Calculated properties

With PBEsol+D3(BJ), we obtain for Li<sub>3</sub>H<sub>2</sub>F (P-3m1) a direction-averaged hole mass m<sub>h</sub> (harmonic mean) of 1.027 m_0. Calculations on Na2InLaIBr5 (P1) with DFT (r2SCAN) (remark: doubtful) yield a direction-averaged hole mass m<sub>h</sub> (harmonic mean) of 2.418 m_0. Calculations on Mg2Bi2S4BrCl (Cm) with r2SCAN+D4 yield a direction-averaged hole mass m<sub>h</sub> (harmonic mean) of 1.199 m_0. Calculations on CdHfN<sub>2</sub> (P3m1) with r2SCAN+rVV10 yield a direction-averaged hole mass m<sub>h</sub> (harmonic mean) of 0.389 m_0. With DFT (PBEsol), we obtain for CsK<sub>2</sub>Br<sub>3</sub> (Immm) (remark: doubtful) a direction-averaged hole mass m<sub>h</sub> (harmonic mean) of 1.323 m_0. Calculations on Ag<sub>2</sub>AlBS<sub>4</sub> (I-4) with mTASK yield a direction-averaged hole mass m<sub>h</sub> (harmonic mean) of 0.970 m_0. Calculations on Cs<sub>2</sub>K<sub>2</sub>H<sub>3</sub>Br (Pmmm) with DFT (PBEsol) (remark: doubtful) yield a direction-averaged hole mass m<sub>h</sub> (harmonic mean) of 1.906 m_0. With r2SCAN+rVV10+SOC, we obtain for MgBeSi<sub>2</sub>As<sub>4</sub> (I-4) a direction-averaged hole mass m<sub>h</sub> (harmonic mean) of 0.261 m_0.